{"formula": "Nd2Si2O7", "sg": "C2/m", "xc": "HSE06", "lattice thermal conductivity in its best direction at 300 K by the Boltzmann equation in HSE06 [W/(m K)]": 8.14}
{"formula": "lithium borocarbide (LiBC)", "sg": "P6_3/mmc, no. 194", "xc": "r2SCAN's bands fitted to HSE06's (with spin-orbit coupling)", "band gap of the bands used, in HSE06 with spin-orbit coupling [eV]": 1.58}